Computed values

the gas-phase reaction SnH3(NMe2) → SnH2(NMe2) + H was studied in a collision-limit estimate on r2SCAN-D4//PBE0-D3(BJ) (remark: not checked against measurements), where its log10 of an upper bound on the high-pressure rate constant in s⁻¹ at 200 °C equals -13.6, its log10 of an upper bound on the high-pressure rate constant in s⁻¹ at 300 °C equals -8.3 and its log10 of an upper bound on the high-pressure rate constant in s⁻¹ at 400 °C equals -4.6. Within CCSD(T)//ωB97X-D3(BJ), the gas-phase electron-impact dissociative ionization SnCl$_2$(NH$_2$)$_2$ + e⁻ → NH$_2$⁺ + SnCl$_2$(NH$_2$) + 2e⁻ (remark: not checked against measurements) is found to have an E$_{th}$ (thermochemical, 0 K) of 14.25 eV. Within PBEsol with spin-orbit coupling, monolayer GeS (SnS type) (at +4% biaxial strain, relaxed from a polar start) (remark: not checked against measurements) is found to have a valence band maximum relative to the vacuum above (at 0.74 of the way from Γ to X) of -5.179 eV and a conduction band minimum relative to the vacuum above (at 0.79 of the way from Γ to X) of -3.527 eV. Within scalar-relativistic ωB97M-V, a free pair of neutral barium and thallium atoms (lowest electronic state found, relative to the separate atoms) (remark: not checked against measurements) is found to have a pair interaction energy at an interatomic distance of 0.9 Å of 599.2 eV, a pair interaction energy at an interatomic distance of 1 Å of 380.3 eV and a pair interaction energy at an interatomic distance of 1.1 Å of 245.7 eV. P hopping between interstitial positions in CuAl$_2$ in I4/mcm, no. 140 (in the slowest direction, within the (001) plane) was studied in r2SCAN + harmonic transition-state theory (remark: not checked against measurements; most of the impurity would be trapped at vacancies, so a measured diffusivity would be lower), where its log10 diffusivity (m²/s, T = 100 °C) equals -26.3, its log10 diffusivity (m²/s, T = 400 °C) equals -17.2, its log10 diffusivity (m²/s, T = 800 °C) equals -12.9, its diffusion activation energy Q (from the slope of the Arrhenius plot at 400 °C) equals 1.51 eV and its common logarithm of the diffusion frequency factor D₀ in m²/s at 400 °C equals -5.8. Within PBEsol + Boltzmann transport, NaTl-type LiZn (remark: the same calculation in r2SCAN missed its lab check) is found to have an electron mean free path λ at 295 K, from the ρλ product and the phonon-limited resistivity of 11.8 nm and a current-weighted electron mean free path at 295 K of 12.3 nm. A B-on-Si substitution adjacent to a C vacancy (B$_{\mathrm{Si}}$–V$_{\mathrm{C}}$) in 4H-SiC in P6$_3$mc, no. 186 (on the hexagonal site of C and the quasi-cubic site of Si, net spin 1 μB at charge 0 and 0 μB at charge -1) was studied in HSE (remark: such values missed their lab check), where its 0 K emission peak width (FWHM) for capture of a VBM hole by the -1 charge state equals 0.39 eV. the gas-phase reaction Zn(iBu)Cl → ZnCl + iBu was studied in a collision-limit estimate on ωB97M(2)//PBE0-D3(BJ) (remark: not checked against measurements), where its log10 of an upper bound on the high-pressure rate constant in s⁻¹ at 200 °C equals -14.8, its log10 of an upper bound on the high-pressure rate constant in s⁻¹ at 300 °C equals -8.8 and its log10 of an upper bound on the high-pressure rate constant in s⁻¹ at 400 °C equals -4.6.